At the RPBE level, Ti diffusion along the Σ7 (0001) twist grain boundary in hcp Ru (remark: the same calculation in r2SCAN missed its lab check) shows an E_seg relative to the most stable bulk Ru site (negative = bound) of -0.34 eV.